DFT results

With transition-state theory on r2SCAN+rVV10 (no better than guessing on published processes), we obtain for the initial uptake of MoO2Cl2 after the inhibitor butylphosphonic acid (100 Pa; a full layer wherever it stays) on bare Mo(110) vs. a-Ta₂O₅ (4.7 OH/nm²) (precursor gas at 10 Pa) (remark: this method missed its lab check on sticking probabilities; first steps on ideal surfaces, not a film's selectivity; one patch of a glass that a learned potential made; the slab has a lower form; this approach missed its lab check on selectivity) a log10 of the uptake selectivity for Mo(110) over Ta₂O₅ (ratio of rates) at 250 °C of -13.8.